First-principles data

Task: estimate the ωB97X-D3(BJ) result for the product complex of the gas-phase protolysis Mo(N(CH3)2)4 + HCOOH → Mo(N(CH3)2)3(HCOO) + HN(CH3)2 (singlet).
Answer: length of the Mo–N bond that is cleaved in the reaction 2.45 angstrom, Mayer bond order of the reaction's scissile Mo–N bond 0.25, length of the H–O bond that is cleaved in the reaction 2.66 angstrom, Mayer bond order of the reaction's scissile H–O bond 0.00, Mo–O separation for the bond created by the reaction 2.26 angstrom and Mayer bond order of the Mo–O bond formed in the reaction 0.84

Q: What does ωB97X-D3(BJ) give for MoO2(NH2)Br + NH3 → MoO2(NH2)2 + HBr (gas-phase protonolysis)?
A: The Mo–N internuclear separation for the new bond in the first-listed product is 1.93 angstrom, the Mayer bond order (MBO) of the newly formed Mo–N bond in the first product is 1.02, the Hirshfeld charge of Mo in the first product is 0.94 e, the length of the newly formed H–Br bond in the second product is 1.42 angstrom and the Mayer bond order of the new H-Br bond in the second product is 0.99.

Q: What does B3LYP-D4/C-PCM give for the first intermediate in the aqueous cleavage of the Mo-N bond of MoO2(OH)-NHMoO2OH (a cluster model of the oxidised surface of a nitride of Mo) by HO2⁻ (keeping its O-O bond) (3 further explicit waters, etchant at 1 mol/L, a path on which the metal first binds the new group; at this point: with the bond whole and a new group other than water on the metal)?
A: The Mo–N distance to the leaving group is 2.163 angstrom.

Q: What does ωB97X-D3(BJ) give for the transition state of the gas-phase ligand exchange Mo((CH3)3CN)2(N(CH3)2)2 + SiH2Cl2 → Mo((CH3)3CN)2(N(CH3)2)Cl + SiH2ClN(CH3)2 (reaction path with 2S+1 = 1)?
A: The bond-breaking Mo···N distance is 2.22 angstrom, the MBO of the breaking Mo–N bond is 0.38, the bond-breaking Si···Cl distance is 2.27 angstrom, the MBO of the breaking Si–Cl bond is 0.75, the incipient Mo–Cl bond distance is 2.75 angstrom and the MBO(Mo···Cl) for the bond being formed is 0.42.

Q: What does ωB97X-D3(BJ) give for the gas-phase protolysis MoH(NH2)Cp2 + NH3 → Mo(NH2)2Cp2 + H2?
A: The Mo–N internuclear separation for the new bond in the first-listed product is 2.07 angstrom, the Mayer bond order (MBO) of the newly formed Mo–N bond in the first product is 1.00, the Hirshfeld charge of Mo in the first product is 0.58 e, the interatomic distance for the second product's new H-H bond is 0.76 angstrom and the MBO of the newly formed H–H bond in the second product is 1.00.